Simulation summary

transition state of the gas-phase silylation ScCp2Cl + SiH4 → Sc(SiH3)Cp2 + HCl, on the singlet surface; ωB97X-D3(BJ); Sc···Cl separation in the bond undergoing cleavage: 2.75 Å; Mayer bond order of the breaking Sc–Cl bond: 0.40; H···Si separation in the bond undergoing cleavage: 2.27 Å; Mayer bond order of the breaking H–Si bond: 0.09; d(Sc–Si) of the forming bond: 2.74 Å; MBO of the forming Sc–Si bond: 0.79
CH$_{3}$C(C)CHCCH$_{3}$ adsorbed on the Ru(0001) surface; rev-vdW-DF2 (remark: this method missed its lab check); reaction energy of formation from gaseous CH$_{4}$ and gaseous H$_{2}$: 4.02 eV
wurtzite GaN (P63mc), Sn on Ga's site next to interstitial N, charge 0, atom: Sn with 5 N at 2.05 to 2.08 Å, part of the defect; r2SCAN ΔSCF (remark: such values missed their lab check, which had only other elements); Sn 3d core-level binding energy shift relative to substitutional Sn on the Ga site in charge state +1: -0.89 eV; initial-state Sn 3d binding-energy shift with respect to the Sn_Ga defect with charge +1: -0.94 eV; core-hole screening contribution to the Sn 3d binding-energy shift with respect to substitutional Sn_Ga with charge +1: 0.05 eV
non-crystalline Ga$_{2}$O$_{3}$, O atom (neighbours Ga at 1.86 Å (which has 4 O), Ga at 1.91 Å (4 O), Ga at 2.03 Å (5 O); 3.89 Å from the defect) at interstitial H (charge -1; as H on metal; nearest metals Ga at 1.6 Å, Ga at 1.9 Å, Ga at 2.8 Å, Ga at 2.9 Å and Ga at 2.9 Å); DFT-r2SCAN (remark: such values missed their lab check; a learned potential made the glass; usually not the lowest form at this charge); ¹⁷O C_Q: 5.70 MHz; EFG asymmetry parameter η: 0.62